First-principles data

Pd₂YB₂C [I4/mmm], (101) surface, top layer half a plane of Y, then Pd by r2SCAN meta-GGA -> displacement of surface yttrium atoms away from the middle of the slab -0.42 angstrom
ErPdSn [Pnma], (101) surface, ending in Er2PdSn over PdSn by r2SCAN meta-GGA -> displacement of surface palladium atoms away from the middle of the slab -0.39 angstrom, displacement of surface tin atoms away from the middle of the slab 0.07 angstrom
Nb2Te3O11 [P21212], (010) surface, ending in O over Te by r2SCAN meta-GGA -> displacement of surface oxygen atoms away from the middle of the slab -0.09 angstrom
Ir-In compound IrIn₂ [Fddd], (001) surface, top layer half a plane of In, then In by r2SCAN meta-GGA -> displacement of surface indium atoms away from the middle of the slab -0.12 angstrom